DFT results

monoclinic ordered MgS$_{0.6}$Se$_{0.4}$ in Cm; PET-OMAD-S (machine-learned potential); cell volume per atom 23.9 Å³ per atom
ScAlPAs in Cc; HSE; cell volume per atom 24.3 Å³ per atom
tetragonal Na$_3$H$_2$F in I4/mmm; r²SCAN; cell volume per atom 13.1 Å³ per atom
cubic FeRhCoSi in F-43m, -2% uniaxial strain along [001]; HSE; cell volume per atom 12.3 Å³ per atom